Computed values

With harmonic transition-state theory on r2SCAN+rVV10//rev-vdW-DF2, we obtain for cyclo[C(CH2CH2)CH(O)CHCHCHCH]_ad + O_ad → cyclo[C(CHCH2)CH(O)CHCHCHCH]_ad + OH_ad on the (10-15) surface of Ru (remark: the same calculation in rev-vdW-DF2 missed its lab check on barriers; a lower path, on which other bonds change too, may exist) a log10(kf/s⁻¹) at 200 °C, per site at unit coverages of -4.4, a log10(kf/s⁻¹) at 300 °C, per site at unit coverages of -1.3, a log10(kf/s⁻¹) at 400 °C, per site at unit coverages of 0.9 and a log₁₀(k_−1/s⁻¹), reverse step, per site with θ = 1 for each reacting adsorbate, T = 300 °C of -4.0.
Calculations on the NH3* + I* → NH2* + HI* step on the (110) surface of NiAl with mixed Al/Ni termination with harmonic transition-state theory on r2SCAN+rVV10//rev-vdW-DF2 (remark: the same calculation in rev-vdW-DF2 missed its lab check on barriers) yield a log10(kf/s⁻¹) at 200 °C, per site at unit coverages of -9.4, a log10(kf/s⁻¹) at 300 °C, per site at unit coverages of -5.7, a log10(kf/s⁻¹) at 400 °C, per site at unit coverages of -3.1 and a log₁₀(k_−1/s⁻¹), reverse step, per site with θ = 1 for each reacting adsorbate, T = 300 °C of 9.7.
Calculations on the surface reaction CCHCHCCHO(ads) + O(ads) → CCHCHCCO(ads) + OH(ads) on Rh(211) with harmonic transition-state theory on optB88-vdW//rev-vdW-DF2 (remark: the same calculation in rev-vdW-DF2 missed its lab check on barriers) yield a log10(kf/s⁻¹) at 200 °C, per site at unit coverages of -1.7, a log10(kf/s⁻¹) at 300 °C, per site at unit coverages of 0.9, a log10(kf/s⁻¹) at 400 °C, per site at unit coverages of 2.8 and a log₁₀(k_−1/s⁻¹), reverse step, per site with θ = 1 for each reacting adsorbate, T = 300 °C of -1.4.
Calculations on the loss of one H atom from adsorbed Ir(CH2CHCH2) to the Ir(111) surface, leaving Ir(CH2CCH2)* and H* with harmonic transition-state theory on rev-vdW-DF2 (remark: this method missed its lab check on barriers) yield a log₁₀ of the forward rate constant kf (s⁻¹) at 200 °C of 3.1, a log₁₀ of the forward rate constant kf (s⁻¹) at 300 °C of 4.7, a log₁₀ of the forward rate constant kf (s⁻¹) at 400 °C of 5.8 and a log₁₀(k_−1/s⁻¹), reverse step, per site with θ = 1 for each reacting adsorbate, T = 300 °C of 7.4.
With harmonic transition-state theory on optB88-vdW//rev-vdW-DF2, we obtain for the surface reaction Si2H6(ads) + Cl(ads) → SiH3SiH2(ads) + HCl(ads) on Si-terminated C49 TiSi2(021) (a < c < b setting) (remark: the same calculation in rev-vdW-DF2 missed its lab check on barriers; DFT didn't follow the whole path) a log10(kf/s⁻¹) at 200 °C, per site at unit coverages of 3.2, a log10(kf/s⁻¹) at 300 °C, per site at unit coverages of 4.9, a log10(kf/s⁻¹) at 400 °C, per site at unit coverages of 6.1 and a log₁₀(k_−1/s⁻¹), reverse step, per site with θ = 1 for each reacting adsorbate, T = 300 °C of 10.1.
With harmonic transition-state theory on RPBE//rev-vdW-DF2, we obtain for the reaction Ti(N(CH3)2)3(NH3)(Cp)* → Ti(N(CH3)2)2(NH3)(Cp)* + N(CH3)2* on N/Ti-terminated TiN(100) (remark: only an estimate, as no saddle converged) a log₁₀ of the forward rate constant kf (s⁻¹) at 200 °C of 1.4, a log₁₀ of the forward rate constant kf (s⁻¹) at 300 °C of 3.6, a log₁₀ of the forward rate constant kf (s⁻¹) at 400 °C of 5.1 and a log₁₀(k_−1/s⁻¹), reverse step, per site with θ = 1 for each reacting adsorbate, T = 300 °C of -7.2.
With harmonic transition-state theory on rev-vdW-DF2, we obtain for SiFI* → SiI* + F* on Ni/Si-terminated NiSi(111) (remark: this method missed its lab check on barriers; the surface itself rearranges; an adsorbate has partly split) a log₁₀ of the forward rate constant kf (s⁻¹) at 200 °C of 3.0, a log₁₀ of the forward rate constant kf (s⁻¹) at 300 °C of 4.7 and a log₁₀ of the forward rate constant kf (s⁻¹) at 400 °C of 5.9.
With harmonic transition-state theory on RPBE//rev-vdW-DF2, we obtain for the elementary step CNH2* + * → NH2* + C* on W(110) a log₁₀ of the forward rate constant kf (s⁻¹) at 200 °C of 4.4, a log₁₀ of the forward rate constant kf (s⁻¹) at 300 °C of 6.0, a log₁₀ of the forward rate constant kf (s⁻¹) at 400 °C of 7.2 and a log₁₀(k_−1/s⁻¹), reverse step, per site with θ = 1 for each reacting adsorbate, T = 300 °C of -0.5.
Calculations on AlCl3F(ads) → AlCl3(ads) + F(ads) on Al-terminated RuAl(100) with harmonic transition-state theory on r2SCAN+rVV10//rev-vdW-DF2 (remark: the same calculation in rev-vdW-DF2 missed its lab check on barriers) yield a log₁₀ of the forward rate constant kf (s⁻¹) at 200 °C of 4.7, a log₁₀ of the forward rate constant kf (s⁻¹) at 300 °C of 6.2, a log₁₀ of the forward rate constant kf (s⁻¹) at 400 °C of 7.3 and a log₁₀(k_−1/s⁻¹), reverse step, per site with θ = 1 for each reacting adsorbate, T = 300 °C of 9.7.
Calculations on the CH2C* → CH2* + C* reaction on aluminum-terminated θ-CuAl2(001) with harmonic transition-state theory on r2SCAN+rVV10//rev-vdW-DF2 (remark: the same calculation in rev-vdW-DF2 missed its lab check on barriers) yield a log₁₀ of the forward rate constant kf (s⁻¹) at 200 °C of -6.7, a log₁₀ of the forward rate constant kf (s⁻¹) at 300 °C of -3.3, a log₁₀ of the forward rate constant kf (s⁻¹) at 400 °C of -0.8 and a log₁₀(k_−1/s⁻¹), reverse step, per site with θ = 1 for each reacting adsorbate, T = 300 °C of -4.9.
With harmonic transition-state theory on r2SCAN+rVV10//rev-vdW-DF2, we obtain for SiCl2OH* → SiClOH* + Cl* on the Si-terminated (10-11) surface of hexagonal MoSi2 (remark: the same calculation in rev-vdW-DF2 missed its lab check on barriers) a log₁₀ of the forward rate constant kf (s⁻¹) at 200 °C of 7.8, a log₁₀ of the forward rate constant kf (s⁻¹) at 300 °C of 8.7, a log₁₀ of the forward rate constant kf (s⁻¹) at 400 °C of 9.4 and a log₁₀(k_−1/s⁻¹), reverse step, per site with θ = 1 for each reacting adsorbate, T = 300 °C of 5.1.
With harmonic transition-state theory on RPBE//rev-vdW-DF2, we obtain for the reaction Rh(Me-amd)(CO)* → Rh(Me-amd)* + CO* on Si-terminated MnP-type RhSi(011) (axes b < a < c) (Me-amd: N,N'-dimethylacetamidinate) a log₁₀ of the forward rate constant kf (s⁻¹) at 200 °C of 0.2, a log₁₀ of the forward rate constant kf (s⁻¹) at 300 °C of 2.3, a log₁₀ of the forward rate constant kf (s⁻¹) at 400 °C of 3.9 and a log₁₀(k_−1/s⁻¹), reverse step, per site with θ = 1 for each reacting adsorbate, T = 300 °C of 7.4.